1. BaBe2N2 in I4/mcm: diffusion Monte Carlo on cohesion (with LDA's fixed nodes) diffusion Monte Carlo cohesive energy 4.81 eV per atom
2. PtGaSi in P4/nmm: r²SCAN cell volume per atom 16.6 Å^3/atom